Simulation summary

Q: What does r²SCAN give for Mg2SnS2Te (space group I4/mmm)?
A: The crystallographic density D_x is 4.211 g cm⁻³, the average nearest-neighbor distance ⟨d_NN⟩ is 2.591 Å, the a is 4.149 Å, the c-axis lattice parameter is 16.45 Å and the Mg-site bond length averaged over the 6 nearest neighbours is 2.852 Å.

Task: estimate the r²SCAN result for Hf2SnSiO8 (space group Cmm2).
Answer: crystallographic density D_x 7.884 g cm⁻³, average nearest-neighbor distance ⟨d_NN⟩ 1.912 Å, a 6.546 Å, length of lattice vector b 6.588 Å, c-axis lattice parameter 6.171 Å and Sn-site bond length averaged over the 6 nearest neighbours 2.067 Å

Q: What does rVV10 give for iron(III) oxychloride (space group P2/c)?
A: The crystallographic density D_x is 3.663 g cm⁻³, the average nearest-neighbor distance ⟨d_NN⟩ is 2.065 Å, the a is 3.410 Å, the length of lattice vector b is 7.798 Å, the c-axis lattice parameter is 4.959 Å and the β angle of the conventional unit cell is 132.4 degrees.
Experiment gives FeOCl (Pmmn) a density of 3.606 g/cm³ (single crystal, X-ray density).

Q: What does GGA-PBEsol give for Ba2Ca2Cu4BiSb3 (space group Cm)?
A: The crystallographic density D_x is 6.441 g cm⁻³, the average nearest-neighbor distance ⟨d_NN⟩ is 2.840 Å, the a is 18.96 Å, the length of lattice vector b is 4.516 Å, the c-axis lattice parameter is 7.822 Å and the β angle of the conventional unit cell is 114.4 degrees.

Q: What does GGA-PBEsol give for MnPtGa2 (space group P4/mmm) (remark: not the ground state)?
A: The crystallographic density D_x is 11.79 g cm⁻³, the average nearest-neighbor distance ⟨d_NN⟩ is 2.619 Å, the a is 2.788 Å, the c-axis lattice parameter is 7.059 Å and the Pt-site bond length averaged over the 12 nearest neighbours is 2.731 Å.

Task: estimate the GGA-PBEsol result for CaFe4Sb12 (space group Im-3) (spins alternating (110) planes).
Answer: crystallographic density D_x 7.694 g cm⁻³ and average nearest-neighbor distance ⟨d_NN⟩ 2.567 Å

Q: What does r²SCAN give for SiSn (space group F-43m)?
A: The crystallographic density D_x is 4.481 g cm⁻³, the average nearest-neighbor distance ⟨d_NN⟩ is 2.604 Å, the a is 6.015 Å and the shortest distance between tin and a neighbouring atom is 2.604 Å.

Task: estimate the GGA-PBEsol result for AuIF6 (space group Fm-3m).
Answer: crystallographic density D_x 4.311 g cm⁻³, a 8.770 Å and shortest distance between gold and a neighbouring atom 2.367 Å